DFT results

| compound | space group | system | method | minimum Ti–Se interatomic distance in charge state +1 [Å] | off-centre displacement of the Ti atom at charge +1 [Å] | minimum Ti–Se interatomic distance in charge state 0 [Å] | off-centre displacement of the Ti atom at charge 0 [Å] |
|---|---|---|---|---|---|---|---|
| magnesium zinc selenide MgZn₃Se₄ | #215 | substitutional Ti on the Zn site, ordered alloy | DFT (r2SCAN) | 2.50 | 0.01 | 2.59 | 0.01 |